Computed values

Calculations on La on Hf's site next to W on Hf's site in monoclinic HfO2 in P21/c (charge +1) with r2SCAN meta-GGA yield a Bader partial charge q on one oxygen atom lying 4.0 Å from the defect center of -1.34 e, a Bader partial charge q on one hafnium atom lying 4.5 Å from the defect center of 2.65 e and a Bader partial charge q on one hafnium atom lying 4.7 Å from the defect center of 2.64 e.
Calculations on strontium at the lanthanum position (Sr_La) in hexagonal lanthanum oxide (charge -1, atom: O with 3 La at 2.33 to 2.41 Å and 1 Sr at 2.44 Å, 2.4 Å from the defect) with r2SCAN meta-GGA yield a net Bader charge on O in the ground state of -1.38 e and a change in O Bader charge relative to the perfect crystal of -0.02 e.
Calculations on Zr on Si's site next to interstitial K in alpha-quartz SiO2 in P3221 (charge +1, atom: O with 1 Si at 1.61 Å, 1 Zr at 1.96 Å and 1 K at 2.96 Å, 2.0 Å from the defect) with r2SCAN meta-GGA yield a net Bader charge on O in the ground state of -1.45 e and a change in O Bader charge relative to the perfect crystal of 0.17 e.
With r²SCAN on r²SCAN+rVV10 geometries, we obtain for a surface O atom (bonded to Zr, and to Zr of the adsorbate; accepting an H bond from O; 0.3 Å above the adsorbate-free surface's top heavy atom) beside the adsorbed product of the step O-Zr(C5H5)(NMe2)2* + O3 → O-Zr(C5H5)(NMe2)(NMeCH2-OOOH)* (earlier: ZrCp(NMe2)3 binds at O-H and loses NMe2 as HNMe2) on hydroxylated (-111) face of monoclinic-phase ZrO2 bearing 4.5 bridging OH groups per square nanometer (θ = 0.75 nm⁻²) (remark: the product may have lower forms) an O Bader charge (ground state) of -1.22 e and a Bader charge on core-ionised O, counting the hole's positive charge of -0.77 e.